r2SCAN meta-GGA gives Ir2Cu4Al9 (space group P-3m1, no. 164) a density of 6.491 g/cm³, an average nearest-neighbor distance ⟨dNN⟩ of 2.462 Å, a cell parameter a of 4.155 Å, a lattice parameter c of 15.08 Å and a mean distance between the iridium site and the 11 closest atoms of 2.618 Å.
HSE06 hybrid DFT gives NaCaLuH6 (space group P-6) (+0.8% biaxial strain in the (11-20) plane) an average volume per atom of 11.0 Å³ per atom.
DFT (PBEsol) gives CsErO2 (space group R-3m, no. 166) a density of 7.773 g/cm³, an average nearest-neighbor distance ⟨dNN⟩ of 2.480 Å, a cell parameter a of 3.487 Å, a lattice parameter c of 20.22 Å and a mean distance between the oxygen site and the 3 closest atoms of 2.297 Å.
DFT (PBEsol) predicts that an ultrathin sheet of C3NH5Cl has an IP of 6.74 eV.
PET-MAD-S 1.6 (machine-learned potential) predicts that B4NP2As (space group P3m1, no. 156) (P = 2.5 GPa) has an average volume per atom of 10.6 Å³ per atom.
r2SCAN50 gives tetragonal tungsten trioxide (space group P4/nmm, no. 129) (+6.75% shear, axes [100] and [001]) a theoretical Eg (direct) of 4.725 eV. As measured, unstrained WO3 (P21/c) has a smallest direct gap of 3.5 eV (direct optical gap, photoelectrochemical).
vdW-DF-cx gives Ba2ScMoO6 (space group Fm-3m, no. 225) (remark: doubtful: it includes the strain energy of another functional's geometry) an E_form of -3.17 eV/atom.
r2SCAN+D3(BJ) gives VTiMoS6 (space group P3m1) (on the lattice of WTiMoS6) a spin polarization P close to the Fermi level of -22.26 % and a largest local spin magnetic moment μ_spin of 0.993 μ_B.